First-principles data

Q: What does DFT-LDA give for NbN in P-62m (remark: doubtful: it includes the strain energy of another functional's geometry)?
A: The formation energy is -1.75 eV/atom.
In the lab, NbN (phase not stated) shows a formation enthalpy of -246.86 kJ/mol, or -1.2793 eV/atom (298 K).

Task: estimate the DFT (PBE) result for AlNbP2Cl2 in P2/m.
Answer: formation energy -0.48 eV/atom

Q: What does PET-OMAD-S (machine-learned potential) give for Ag2SeBr6 in Fm-3m?
A: The formation energy is -0.07 eV/atom.

Task: estimate the DFT (PBEsol) result for LuBiAl2O6 in R3 (remark: doubtful: it includes the strain energy of another functional's geometry).
Answer: formation energy -2.70 eV/atom

Q: What does DFT-LDA give for Sn2GeGa5 in P3m1 (remark: doubtful: it includes the strain energy of another functional's geometry)?
A: The formation energy is 0.13 eV/atom.

Q: What does PET-OMAD-S (machine-learned potential) give for Ta2VTiSi4 in Pmm2?
A: The formation energy is -0.42 eV/atom.

Task: estimate the rev-vdW-DF2 result for Ge5SiN8 in I-4.
Answer: formation energy -0.24 eV/atom

Q: What does DFT (PBEsol) give for Hf2WGeO8 in P2?
A: The formation energy is -2.67 eV/atom.

Task: estimate the r2SCAN meta-GGA result for SiGe in P6_3/mmc.
Answer: formation energy 0.48 eV/atom

Q: What does MACE-MPA-0 (machine-learned potential) give for WCoSi in Pnma?
A: The formation energy is -0.44 eV/atom.

Q: What does DFT-LDA give for HfSiO4 in I-4m2?
A: The formation energy is -3.37 eV/atom.
When HfSiO4 (hafnon (zircon structure), I41/amd) is measured, the formation enthalpy is -2050.6 kJ/mol, or -3.5422 eV/atom (298 K, drop solution calorimetry).

Task: estimate the r2SCAN meta-GGA result for AuGaNI in R3m.
Answer: formation energy 0.18 eV/atom

Q: What does DFT-LDA give for CdZn3S4 in P-43m?
A: The formation energy is -0.77 eV/atom.

Q: What does DFT-LDA give for Ti2NbN3 in Pmmn (remark: doubtful: it includes the strain energy of another functional's geometry)?
A: The formation energy is -1.92 eV/atom.

Task: estimate the DFT (PBE) result for VNbCN in P3m1.
Answer: formation energy -0.64 eV/atom

Q: What does DFT (PBEsol) give for RuNi5Cu2Al8 in Cmmm?
A: The formation energy is -0.57 eV/atom.

Task: estimate the DFT (PBE) result for BaAl2Si2O8 in P-3 (remark: doubtful: it includes the strain energy of another functional's geometry).
Answer: formation energy -3.03 eV/atom
Experimentally, BaAl2Si2O8 (phase not stated) has a formation enthalpy of -4222.1 kJ/mol, or -3.3661 eV/atom (298 K).

Task: estimate the BLYP result for SnSiO4 in P-3m1 (remark: doubtful: it includes the strain energy of another functional's geometry).
Answer: formation energy -1.60 eV/atom

Q: What does DFT (PBE) give for Cs2CuBiBr6 in P4/mmm?
A: The formation energy is -1.17 eV/atom.

Q: What does MACE-MPA-0 (machine-learned potential) give for Ta2Nb4C3 in C2/m (44% unlike-species pairs, C2/m ordering)?
A: The formation energy is -0.57 eV/atom.

Q: What does revTPSS give for Hf3Nb3C2N4 in Cm (remark: doubtful: it includes the strain energy of another functional's geometry)?
A: The formation energy is -1.34 eV/atom.

Q: What does rSCAN give for CuPt-ordered InGaSb2 (remark: doubtful: it includes the strain energy of another functional's geometry)?
A: The formation energy is -0.21 eV/atom.

Task: estimate the DFT (PBE) result for ErNiAuGa2 in P4/nmm.
Answer: formation energy -0.58 eV/atom

Q: What does DFT (PBEsol) give for FeSi-type RuGe?
A: The formation energy is -0.31 eV/atom.

Q: What does DFT (PBE) give for Pt3Zn3In2 in Pmm2?
A: The formation energy is -0.32 eV/atom.

Task: estimate the LAK result for GeHg2SnO5 in P3m1 (remark: doubtful: it includes the strain energy of another functional's geometry).
Answer: formation energy -0.96 eV/atom

Task: estimate the DFT (PBE) result for Ge2N2O in Cmc2_1 (remark: doubtful: it includes the strain energy of another functional's geometry).
Answer: formation energy -0.49 eV/atom

Task: estimate the DFT (PBEsol) result for SrRuSe3 in Imma.
Answer: formation energy -0.71 eV/atom

Task: estimate the PET-OMAD-S+D3(BJ) (machine-learned potential) result for Hf3S5Se in P3m1.
Answer: formation energy -1.65 eV/atom

Q: What does SevenNet-l3i5 (machine-learned potential) give for W6AlSi in Pm-3?
A: The formation energy is -0.01 eV/atom.

Task: estimate the PBE+D3(BJ) result for AuZn2Sn2 in Ccc2 (remark: doubtful: it includes the strain energy of another functional's geometry).
Answer: formation energy 0.02 eV/atom

Q: What does DFT (PBEsol) give for AsNbO4 in Pnna (remark: doubtful: it includes the strain energy of another functional's geometry)?
A: The formation energy is -1.99 eV/atom.